According to HISS, a regular N atom (as a self-trapping site) near the interface of SiO2 on Si3N4 (6.2 Å into the amorphous Si3N4 from interface 2, at a site bonded to 3 Si) (remark: one site in one model; shallow levels aren't counted; the carrier is trapped on other atoms nearby) has an equilibrium charge state for E_F = E_VBM of a-Si₃N₄ of 1 e and a q(E_F = E_CBM), a-Si₃N₄ of 0.00 e.